{"compound": "Si2CGe", "space_group": "#160", "system": "Ge_C (q = 0), 28-atom cell", "method": "PBE", "D(E) averaged from about 0.4 eV below to about 0.4 eV above EF [states/eV per atom]": 0.087}
{"compound": "zinc-blende GaN", "system": "(110)-oriented surface, 9.7 Å film", "method": "PBEsol", "electron affinity [eV]": 4.2, "experimental value": "GaN (P63mc): electron affinity = 4.1 eV"}
{"compound": "SnZrS2Se2", "space_group": "#10", "system": "isolated sheet, 1 layer", "method": "r2SCAN+rVV10", "ionization energy [eV]": 6.5}
{"compound": "As4P3Br3", "space_group": "#8", "method": "PBE+D3(BJ)", "computed energy gap [eV]": 0.4}
{"compound": "AlN", "space_group": "Fm-3m", "system": "(001) surface, 6.1 Å film", "method": "MACE-MPA-0 (machine-learned potential)", "surface energy [J/m^2]": 1.2}
{"compound": "beryllium yttrium tantalum silicide Be2YTaSi2", "space_group": "#164", "system": "Be_i (q = 0), 24-atom cell, from the pure elements", "method": "PBEsol", "energy of formation [eV]": 2.3}
{"compound": "In2CO", "space_group": "#156", "system": "(11-20)-oriented surface, 3.7 Å film", "method": "PBE", "average nearest-neighbour interatomic distance [Å]": 2.108, "distance between the top and bottom atomic planes of the slab [Å]": 2.673, "shortest interatomic distance d_min [Å]": 2.089}
{"compound": "Pb6CdHgSe2Te6", "space_group": "Imm2", "method": "GFN1-xTB (tight binding)", "mean atomic volume [A^3/atom]": 29}
{"compound": "tantalum oxide Ta2O5", "space_group": "#59", "method": "PBE", "computed largest energy gap near the Fermi level [eV]": 2.302, "computed energy gap between occupied and unoccupied states [eV]": 2.302, "experimental value": "Ta2O5 (phase not stated): band gap = 4.0 eV"}
{"compound": "2H-SiC", "system": "(10-10)-oriented surface, 8.0 Å film, hydrogen-capped", "method": "HSE06", "computed direct gap Eg,dir [eV]": 4.223, "experimental value": "bulk SiC (cubic, F-43m): smallest direct gap = 6.0 eV (300 K)"}
{"compound": "Ga2Al2As3Sb", "space_group": "#25", "method": "LDA", "electron effective mass [m_e]": 0.13}
{"compound": "rhombohedral BN", "system": "isolated sheet, 3 layers", "method": "LDA (VWN)", "orientationally averaged effective hole mass (harmonic average) [m_e]": 1.121}
{"compound": "TiO2-II", "space_group": "#60", "method": "WC", "remark": "doubtful: it includes the strain energy of another functional's geometry", "enthalpy of formation [eV atom⁻¹]": -3.1, "experimental value": "TiO2 (phase not stated): formation enthalpy = -938.7 kJ/mol, or -3.243 eV/atom (298 K)"}
{"compound": "NbTiGe2Si2", "space_group": "#5", "system": "(100)-oriented surface, 6.4 Å film", "method": "PBEsol", "surface energy [J/m^2]": 1.9}
{"compound": "SnHfSi2O8", "space_group": "#44", "method": "PBEsol", "orientationally averaged effective hole mass (harmonic average) [m_e]": 1.555}
{"compound": "Sb2AsNF", "space_group": "#12", "method": "PBE", "enthalpy of formation [eV atom⁻¹]": -0.3}
{"compound": "W2S3Se", "space_group": "Pmn21", "system": "sheet, 3 layers", "method": "PET-OMAD-S+D3(BJ) (machine-learned potential)", "cleavage energy Ecl [J/m^2]": 1.0}
{"compound": "zirconium titanium sulfide ZrTiS4", "space_group": "#11", "system": "(010)-oriented surface, 7.3 Å film", "method": "PBE", "ionization energy [eV]": 6.1}
{"compound": "tantalum ruthenium nitride TaRuN", "space_group": "#129", "method": "PBE", "lowest optical phonon frequency at Γ (imaginary shown as negative) [cm⁻¹]": 55.83}
{"compound": "TiSiO4", "space_group": "#65", "system": "(010)-oriented surface, 6.4 Å film", "method": "PBE", "ionization energy [eV]": 7.7}
{"compound": "Ni4Al2BiSb", "space_group": "Pm", "method": "optB88-vdW", "D(E) averaged from about 0.4 eV below to about 0.4 eV above EF [states/eV per atom]": 0.493, "enthalpy of mixing ΔH_mix from the Pmn21 end members Ni2AlBi and Ni2AlSb [meV/atom]": 14.85}
{"compound": "Zr5HfN6O3", "space_group": "#8", "method": "MACE-MPA-0+D3(BJ) (machine-learned potential)", "VRH shear modulus G [GPa]": 74.72, "E_VRH [GPa]": 199.8, "highest zone-center phonon frequency of the computed cell [cm⁻¹]": 724.6, "enthalpy of mixing ΔH_mix from the Cm end members Hf2N2O and Zr2N2O [meV/atom]": 0.186, "Poisson's ratio (Hill)": 0.337, "isotropic aggregate VP [km s⁻¹]": 6.593}
{"compound": "alpha-PbO2-type GeO2", "space_group": "Pbcn", "method": "PBE0@PBE", "computed energy gap [eV]": 3.9, "experimental value": "GeO2 (rutile, P42/mnm): band gap = 4.6 eV"}
{"compound": "In2AlPSb2", "space_group": "Imm2", "system": "(010) surface, 4.4 Å film", "method": "HSE06", "ionization energy [eV]": 4.9}